| Formula | Symmetry | Case | Functional | Remark | Result |
|---|---|---|---|---|---|
| Mg8Cd23SiSe32 | P-42m, #111 | - | HSEsol | - | net magnetization 0.0 μB per atom |
| cesium gallium sulfide (CsGaS3) | P2_1/c, #14 | (120) surface | r2SCAN | - | surface energy γ 0.2 J m-2 |
| ZnBeTe2 | P-4m2 | - | QSGW with the vertex | - | vertex-corrected QSGW band gap 3.11 eV; minimum vertical gap Eg,dir at the vertex-corrected QSGW level 3.34 eV |
| palladium selenide (Pd4Se) | P-42_1c, #114 | (210) surface | r2SCAN+rVV10 | - | surface energy γ 1.5 J m-2 |
| VSCl | C2/m | (401) surface | r2SCAN+D4 | - | surface energy γ 0.2 J m-2 |
| gallium sulfide (Ga2S5) | C2/m, #12 | - | r2SCAN+rVV10 | - | ρ 3.34 g/cm3; ΔE vs. competing phases 150 meV/atom; cohesive energy Ec 3.50 eV per atom |
| MnAl3 intermetallic | I4/mmm, #139 | nonmagnetic calculation | r2SCAN | - | volume 14 Å3/atom |
| Pd4GeSb | Pnma, #62 | - | RPBE | on (001) | electrochemical double layer capacitance per unit area at the RPBE level 15.4 μF/cm²; potential of zero charge (RPBE) -0.20 V |
| magnesium cadmium oxide (MgCdO2) | P3m1, #156 | - | HSE06 | - | theoretical Eg 2.3 eV |
| Zr4N | Pm-3m | no spin | r2SCAN | - | E_form -0.8 eV per atom |
| Sc3CO2(010) surface | Immm, #71 | - | r2SCAN | - | surface energy γ 1.4 J m-2 |
| Cs3Y3HgCd2Se9 | Cmcm | - | r2SCAN+rVV10 | - | volume 31 Å3/atom |
| Ag3PTe4(110) surface | Pmn2_1, #31 | - | RPBE | relaxed again to a volume 10% larger than its try's | energy of hydrogen adsorption with the revised Perdew–Burke–Ernzerhof (RPBE) functional 0.52 eV |
| Ba2Mg2Al15 intermetallic | R-3m, #166 | (01-12) surface | r2SCAN | - | surface energy γ 0.7 J m-2 |
| LaAsO3(11-1) surface | P2_1/m, #11 | - | r2SCAN | - | ionisation energy 5.6 eV |
| RbCo2Al9 | P6/mmm | (21-30) surface, no spin | r2SCAN | - | surface energy γ 1.3 J m-2 |
| zinc hexafluorosilicate | R-3, #148 | - | r2SCAN+rVV10 | or more | minimum energy separation to the next conduction band for states near the CBM 5.00 eV; CB to CB+1 separation ΔE at the CBM k-point 5.00 eV |
| barium cobalt oxide (Ba4CoO6) | R-3c, #167 | - | r2SCAN+rVV10 | - | E_form -2.4 eV per atom |
| Cu4Mo5O17 | P-1 | - | DD-r2SCANH with spin-orbit coupling | - | theoretical Eg 1.5 eV |
| Zr16Ti16NiGa8C24 | P-6m2, #187 | nonmagnetic calculation | r2SCAN | - | ρ 5.95 g/cm3; cohesive energy Ec 6.67 eV per atom; Fermi-level density of states 0.227 per eV per atom |
| yttrium antimonide (Y5Sb3) | P6_3/mcm, #193 | (0001) surface | PBEsol | - | workfunction 2.6 eV |
| scandium indium nitride (Sc3InN2) | P6_3/mmc, #194 | - | r2SCAN+rVV10 | - | elongation of the equilibrium morphology 1.27; Wulff shape flatness 1; largest {hkl} Wulff area fraction 41 %; Wulff-averaged surface energy 1.72 J m-2; nanoparticle formation energy (size 5 nm) -1.482 eV per atom; degree of sphericity of the equilibrium crystal habit 0.93 |
| calcium chromium tantalum oxide (Ca16Cr15TaO48) | P-1, #2 | - | r2SCAN+U | - | largest atomic magnetic moment 2.24 Bohr magnetons; saturation magnetization 0.04 T; energy advantage of parallel spin alignment over the best alternative arrangement -12 meV per magnetic atom |
| lithium cerium sulfide (LiCe3S6) | Cmc2_1, #36 | (131) surface | r2SCAN+rVV10 | - | surface energy γ 0.7 J m-2 |
| C40 tantalum disilicide | P6_422, #181 | dilute limit of Ir doping | r2SCAN | - | dilute heat of solution of Ir -0.02 eV; dissolution energy of iridium at saturation 1.75 eV; relaxation volume of the Ir solute -4.2 Å3; binding energy Eb of the Ir–vacancy pair 0.87 eV |
| Nd5As2O10Cl | C2/m, #12 | - | r2SCAN+rVV10 | - | CB to CB+1 separation ΔE at the CBM k-point 0.41 eV; minimum splitting between the top two valence bands near the VBM 0.21 eV; minimum eigenvalue of the hole effective-mass tensor 2.75 m0; hole effective mass in the heaviest direction 6.13 m0; magnitude of the exchange splitting of the valence band edge 0.00 eV; splitting between the top two valence bands at the VBM 0.42 eV |
| lanthanum monosilicide | Cmcm, #63 | - | r2SCAN, harmonic | - | lowest zone-center optical phonon frequency from r2SCAN (imaginary modes shown as negative) 85 1/cm; largest vibrational wavenumber at the Brillouin-zone centre (r2SCAN, LO shift omitted) 315 1/cm; r2SCAN frequency of the softest cell-doubling mode (imaginary shown as negative) 55 1/cm; r2SCAN most negative phonon frequency (0 if no imaginary modes) 0 1/cm; max. phonon freq. (r2SCAN) 316 1/cm; centre of gravity of the r²SCAN vibrational density of states 166 1/cm |
| alpha-cadmium chromate(011) surface | - | nonmagnetic calculation | r2SCAN | - | ionisation energy 7.8 eV |
| yttrium tungsten oxide (YWO4) | Cmmm, #65 | - | r2SCAN | - | compression modulus 195 GPa |
| CuMnZrS4 | Imma | - | r2SCAN | - | E_form -1.2 eV per atom |
| cesium lanthanum vanadium oxide (Cs3LaV2O8) | P-3m1, #164 | - | r2SCAN | - | ρ 4.50 g/cm3; ΔE vs. competing phases -22 meV/atom; cohesive energy Ec 5.49 eV per atom |
| titanium vanadium carbide (Ti3V3C) | Fd-3m, #227 | - | r2SCAN | - | volume 14 Å3/atom |